compound  space group  system  measured  theory  remark  result
Sc4CS3  I4/mmm  Cl substituting for S (site 2 of 2), 1 in 12  -  PET-MAD-S 1.6 (machine-learned potential)  -  substitution energy 1.5 eV
Co3Ni5  Cmmm  Al atom occupying a Ni lattice site (Al_Ni) (site 3 of 3), 1 in 20  -  SOGGA  -  density of states within about 0.4 eV of the Fermi level 1.249 states/eV per atom; spin polarisation near the Fermi level -67.79 %; net spin moment of the cell 30.87 μB; largest spin moment on one atom 1.676 μB
Mg2La8In (0 0 1) surface  C2/m  15.2 Å film  -  GGA-PBEsol  -  work function 3.1 eV
A15 triniobium germanide  -  Ta atom occupying a Ge lattice site (Ta_Ge), 1 in 8  -  SevenNet-l3i5 (machine-learned potential)  -  substitution energy 1.2 eV
Cs2NbClI5  I4mm  neutral I vacancy defect (Vac_I) (site 1 of 2), 36-atom cell  -  GGA-PBEsol  -  density of states within about 0.4 eV of the Fermi level 0.790 states/eV per atom
Ag8In3  C2/m  -  -  PET-OMAD-S (machine-learned potential)  -  formation energy -0.1 eV/atom
Ti2ZrMoSe8  C2/m  -  -  r²SCAN  -  magnetic moment 0.2 μB/atom
Ta3AlB8  P6/mmm  Nb atom occupying a Ta lattice site (Nb_Ta) (site 1 of 2), 1 in 12  -  r²SCAN  -  lattice constant a 3.044 Å; lattice constant c 13.48 Å; mean distance from the doped site to its 12 nearest neighbours 2.432 Å; change in volume per atom 0.072 %
K2N2F (0 1 0) surface  C2/m  5.7 Å film  -  PET-MAD-S 1.6 (machine-learned potential)  -  surface energy 0.4 J/m2
Co5Pd3 (11-20) surface  P3m1  3.9 Å film  -  HSE  doubtful: the run may have ended in a false, metastable or unconverged electronic or spin state  magnetic moment 1.4 μB/atom
Cu4CrSe4  I-42m  neutral Cu-on-Se antisite, 36-atom cell  -  HSE  -  net spin moment of the cell 9 μB; largest spin moment on one atom 3.382 μB
Sc2PtPd (1 1 0) surface  Fm-3m  11.5 Å film  -  SevenNet-l3i5 (machine-learned potential)  -  surface energy 0.8 J/m2
Pd6Cu2Ge  C2/m  Bi substituting for Ge, 1 in 4  -  r2SCAN+D3(BJ)-ATM  -  density of states within about 0.4 eV of the Fermi level 0.530 states/eV per atom
lutetium(III) fluoride (LuF3)  Pm-3m  -  LuF3 (orthorhombic, Pnma): density = 8.3 g/cm³ (298 K)  GGA-PBEsol  -  lattice constant a 4.266 Å; density 4.961 g/cm³; mean distance to the nearest neighbour 2.133 Å; mean distance from Lu to its 6 nearest neighbours 2.133 Å
RhCoP (1 0 0) surface  P4/nmm  3.5 Å film  -  r²SCAN  -  surface energy 1.9 J/m2
Ta2NbAsP2 (0 1 0) surface  Amm2  10.0 Å film  -  vdW-DF2  -  density of states within about 0.2 eV of the Fermi level 0.357 states/eV per atom
ordered Hf1.5Zr0.5CrMn3  R3m  -  -  GGA-PBEsol  -  magnetic moment 0.3 μB/atom
MgMnGe (1 0 0) surface  P4/nmm  7.7 Å film  -  r2SCAN+rVV10  -  density of states within about 0.2 eV of the Fermi level 0.609 states/eV per atom; spin polarisation near the Fermi level -24.52 %; largest spin moment on one atom 3.355 μB
NbMoSe4  R3m  neutral Nb-on-Mo antisite, 24-atom cell, from the pure elements  -  rev-vdW-DF2  doubtful: it includes the strain energy of another functional's geometry  formation energy -0.7 eV
ZrNi2Te3  P21/m  -  -  PBEsol+DMFT  -  computed band gap 0.0 eV
Sn2Te3  R-3m  neutral H in an interstitial position (H_i), 35-atom cell, Sn-rich  -  HSE  doubtful: it includes the strain energy of another functional's geometry  formation energy 0.8 eV
InGaAl4As6  P3m1  -  -  r²SCAN  -  computed widest gap near the Fermi level 1.014 eV; computed gap between filled and empty levels 1.014 eV
ordered W0.5Mo0.5S0.5Se1.5  Pm  free-standing 2D crystal, 1 layer  -  PET-OMAD-S+D3(BJ) (machine-learned potential)  -  formation energy -0.6 eV/atom
Cd2ZnSeTe2 (1 0 0) surface  Cmc2_1  19.8 Å film  -  HSE  -  computed band gap 2.0 eV